Simulation summary

At the DFT-PBEsol level, the (100) surface of GeSc2SeTe3 in Imm2 (5.7 Å film) shows an ionization potential of 4.83 eV.

At the DFT-PBEsol level, a slab cut parallel to the (100) plane of Ni4WHf (thickness ≈ 8 Å, indexed as {001} in the underlying tetragonal cell, Fe substituted for the outermost Ni) shows a density of states within about 0.2 eV of the Fermi level of 0.966 states/eV per atom, a spin polarisation near the Fermi level of -16.71 % and a largest spin moment on one atom of 2.004 μB.

According to DFT-PBE, rhombohedral NbHfCN(11-20) in R3m, rhombohedral (film 4.8 angstroms in thickness) has a mean distance to the nearest neighbour of 2.157 Å, a distance between the film's outermost nuclei of 3.253 Å and a shortest distance between two atoms of 2.124 Å.

According to DFT (r2SCAN), antimony at the zinc position (site 2 of 2) in orthorhombic ordered Mg0.25Zn0.75Te in Pmm2, orthorhombic (substituted fraction x = 1/12) has a net spin moment of the cell of 1 μB and a largest spin moment on one atom of 0.287 μB.

At the DFT (r2SCAN) level, gold at the zinc position in cubic ordered Cd0.75Zn0.25Te in P-43m, cubic (substituted fraction x = 1/4) shows a substitution energy of 1.63 eV.

According to rev-vdW-DF2, indium at the germanium position (next to 3 Ge and 1 Si) in monoclinic ordered Ge0.4Si0.6 in C2/m, monoclinic (substituted fraction x = 1/12) (remark: doubtful: it includes the strain energy of another functional's geometry) has a substitution energy of 0.95 eV.

At the DFT-PBEsol level, yttrium at the europium position in trigonal Cd2EuAs2 in P-3m1, trigonal (substituted fraction x = 1/6) shows a lattice constant a of 4.423 Å, a lattice constant c of 7.014 Å, a mean distance from the doped site to its 6 nearest neighbours of 2.991 Å and a change in volume per atom of -0.763 %.

At the PET-OMat-S (machine-learned potential) level, a neutral tin vacancy in trigonal SnTaSe4 in P-3m1, trigonal (24-atom supercell, referenced to the pure elements) (remark: doubtful: it includes the strain energy of another functional's geometry) shows a defect formation energy of 2.95 eV.

According to DFT-PBEsol, a neutral carbon vacancy (next to 3 Nb and 3 Ta) in trigonal NbTa2C3 in P-3m1, trigonal (simulation box of 24 atoms) has a mean outward shift of the defect site's first shell of neighbours of 0.039 Å and a largest shift of a host atom of 0.043 Å.

According to optB88-vdW, tetragonal Cd2SnF6(1 0 0) in I4/mmm, tetragonal (film 5.9 angstroms in thickness) (remark: doubtful: it includes the strain energy of another functional's geometry) has a surface energy of 0.59 J/m².

In the lab, BiBr3 (P21/c) shows a formation enthalpy of -276 kJ/mol, or -0.715 eV/atom (298 K). According to DFT-PBE, monoclinic BiBr3 in C2/m, monoclinic (remark: doubtful: it includes the strain energy of another functional's geometry) has an energy of formation of -0.86 eV per atom.

According to MACE-MPA-0 (machine-learned potential), ReMoSbS2 in Pm has a shear modulus (Hill average) of 49.24 GPa, a Young's modulus (Hill average) of 122.8 GPa, a highest zone-centre vibration of the computed cell of 375.4 cm⁻¹, an energy of mixing from Mo2SbS2 and Re2SbS2 in the P21/m structure of -13.09 meV/atom, a Poisson's ratio (Hill average) of 0.247 and a longitudinal speed of sound in a polycrystal of 4.213 km/s.

At the vdW-DF2 level, hexagonal NiCsCl3(11-20) in P63/mmc, hexagonal (film 7.1 angstroms in thickness) shows a largest spin moment on one atom of 1.428 μB.

According to DFT-PBE, a neutral silicon vacancy (site 5 of 8) in monoclinic Ta2TiHfSi8 in Pm, monoclinic (simulation box of 24 atoms) has a density of states within about 0.4 eV of the Fermi level of 0.312 states/eV per atom.

According to PET-OMat-S (machine-learned potential), tetragonal RbCs3Br2I2 in I4mm, tetragonal has a bulk modulus of 11 GPa.

At the DFT-PBEsol level, tetragonal GaNO4 in I-4, tetragonal shows a volume of 11.1 Å³ per atom.

At the PET-OMAD-S (machine-learned potential) level, Sc2AlN3 in I4/mmm shows a volume of 10.3 Å³ per atom.

According to PW91, iron at the molybdenum position in a sheet of MoS2 (with 14.3% iron) has a work function of 5.00 eV.

According to MACE-MPA-0 (machine-learned potential), L12 NiFe3(1 1 1) (film 8.1 angstroms in thickness) has a surface energy of 2.16 J/m².

At the PET-OMAD-S (machine-learned potential) level, monoclinic Ag8NaK3S6 in Cm, monoclinic shows a shear modulus (Hill average) of 9.53 GPa, a Young's modulus (Hill average) of 26.22 GPa, a highest zone-centre vibration of the computed cell of 274.4 cm⁻¹, an energy of mixing from K2Ag4S3 and Na2Ag4S3 in the C2/m structure of 6.275 meV/atom, a Poisson's ratio (Hill average) of 0.376 and a longitudinal speed of sound in a polycrystal of 3.064 km/s.

At the DFT (r2SCAN) level, CuPt-ordered GaAs0.5Sb0.5 shows a density of states within about 0.4 eV of the Fermi level of 0.020 states/eV per atom.

At the DFT-PBEsol level, rhombohedral Ta2C(11-20) in R-3m, rhombohedral (film 7.7 angstroms in thickness) shows a work function of 3.96 eV.

At the DFT (LDA) level, monoclinic SnTiS4 in P2/m, monoclinic shows an energy of formation of -1.00 eV per atom.

According to HSE06@PBE, a (100) film of HfO2 (about 8 Å thick, with Se for the outermost O) has a calculated smallest direct gap of 1.750 eV.